trigonal C2 Si1 Ti1 (No. 156) by PET-MAD-S 1.6 (machine-learned potential) => bulk modulus 188 GPa
IrCuAl4 (I422), neutral Cu vacancy, 24-atom cell, from the pure elements by PET-OMat-S (machine-learned potential) => formation energy 0.86 eV
BiSbSeTe2 (C2/m), sheet, 2 layers by HSE06@PBE => calculated smallest direct gap 0.760 eV
trigonal S1 Sb2 Te2 (No. 156), neutral antimony vacancy defect (Vac_{Sb}) (site 5 of 6), 45-atom cell by PBE+D3 (remark: doubtful) => net spin moment of the cell 0.002 μB, largest spin moment on one atom 0.000 μB
(10-10) α-NaS surface, 17.7 Å film by LDA (remark: doubtful: it includes the strain energy of another functional's geometry) => surface energy 0.49 J/m2
C40 CrSi2 (No. 180), neutral silicon vacancy defect (Vac_{Si}), 27-atom cell by GGA-PBEsol (remark: doubtful: the moment doesn't fit the electron count, so bands are partly filled on this k-mesh) => net spin moment of the cell 2.378 μB, largest spin moment on one atom 0.521 μB
Ge1 H1 Sn1, 2D sheet by GGA-PBEsol => density of states within about 0.2 eV of the Fermi level 0.026 states/eV per atom
trigonal As1 Mo4 S2 Te5 (No. 156), far pair by r2SCAN+rVV10 => lattice constant a 6.838 Å, lattice constant c 13.47 Å, shortest distance between the two As atoms 5.382 Å
WHfSe4 (Cm), sheet, 2 layers by r2SCAN+rVV10 => density of states within about 0.2 eV of the Fermi level 0.463 states/eV per atom
orthorhombic Ba1 Ga1 La1 O4 (No. 19), gallium-site cadmium (Cd_{Ga}), 1 in 4 by GGA-PBEsol (remark: doubtful: it includes the strain energy of another functional's geometry) => substitution energy 3.97 eV
monoclinic In6 S1 Se5 (No. 8) by PET-OMat-S+D3(BJ) (machine-learned potential) => volume 28.8 Å³/atom
tetragonal Ba2 Hf1 O6 Zr1 (No. 123), neutral hafnium antisite on the barium site (Hf_{Ba}), 30-atom cell by GGA-PBEsol (remark: doubtful: the moment doesn't fit the electron count, so bands are partly filled on this k-mesh) => net spin moment of the cell 0.999 μB, largest spin moment on one atom 0.491 μB